Simulation summary

We ran LDA on hexagonal ordered Pd2Ge0.5Si0.5 in P-6m2 and found that its electronic density of states near the Fermi level (within about 0.2 eV) is 0.478 states/eV per atom. When rock-salt AlP in Fm-3m is calculated with WC, the electronic density of states near the Fermi level (within about 0.2 eV) is 0.331 states/eV per atom and the average vF is 6.510 10⁵ m/s. When a sheet of NbO2 (-0.8% uniaxial strain along a shortest lattice vector) is calculated with PW91 (remark: doubtful: the cells may differ in a second way, such as a distortion that only some of them made, so their differences needn't come from the stated change), the electronic density of states near the Fermi level (within about 0.2 eV) is 0.529 states/eV per atom. We ran r2SCAN+SOC on C15 TaV2 in Fd-3m and found that its electronic density of states near the Fermi level (within about 0.2 eV) is 1.203 states/eV per atom. When tetragonal CuSnO2 (copper tin oxide) in P4/nmm is calculated with LDA, the electronic density of states near the Fermi level (within about 0.2 eV) is 0.363 states/eV per atom. We ran r²SCAN on WTiO4 in Cmmm (+1% uniaxial strain along [010]) and found that its electronic density of states near the Fermi level (within about 0.2 eV) is 0.574 states/eV per atom. We ran PBE on rock-salt tantalum carbide and found that its electronic density of states near the Fermi level (within about 0.2 eV) is 0.315 states/eV per atom and its average vF is 9.628 10⁵ m/s. When tetragonal nickel oxide in P42/mnm (lattice fixed to that of ZnO) is calculated with WC, the electronic density of states near the Fermi level (within about 0.2 eV) is 0.857 states/eV per atom, the near-EF spin polarization is -74.60 % and the largest local magnetic moment (spin contribution) is 1.527 μB. As measured, unstrained NiO (Fm-3m) has an ordered moment of 2 μB (for Ni, bulk). When CoRuAl2 in P4/mmm is calculated with PBEsol, the electronic density of states near the Fermi level (within about 0.2 eV) is 0.567 states/eV per atom and the average vF is 3.856 10⁵ m/s. When B2 LuAu is calculated with SCAN, the electronic density of states near the Fermi level (within about 0.2 eV) is 0.429 states/eV per atom and the average vF is 8.254 10⁵ m/s. We ran r2SCAN+D3(BJ)-ATM on B2 MgLa in Pm-3m (-1% equibiaxial strain in (001)) and found that its electronic density of states near the Fermi level (within about 0.2 eV) is 0.989 states/eV per atom, its average vF is 3.718 10⁵ m/s, its E(ε) − E(0) is 0.849 meV/atom and its average of the two in-plane principal stresses (tension taken as positive) is -0.452 GPa. When orthorhombic intermetallic Cu6GaPb in Pmm2 is calculated with PBEsol, the electronic density of states near the Fermi level (within about 0.2 eV) is 0.292 states/eV per atom. We ran rSCAN on monoclinic PdNiSi2 (palladium nickel silicide) in P21/m (biaxially strained by +1.5% in the (001) plane, cell otherwise fixed) and found that its electronic density of states near the Fermi level (within about 0.2 eV) is 0.291 states/eV per atom. We ran LDA on CuAsS2 in P-4m2 and found that its electronic density of states near the Fermi level (within about 0.2 eV) is 0.269 states/eV per atom and its average vF is 5.955 10⁵ m/s. We ran PBEsol on monoclinic GaNbS2Se2 in P2/m and found that its electronic density of states near the Fermi level (within about 0.2 eV) is 0.292 states/eV per atom. We ran revPBE on Hf2MoCN2 in P3m1 and found that its electronic density of states near the Fermi level (within about 0.2 eV) is 0.352 states/eV per atom.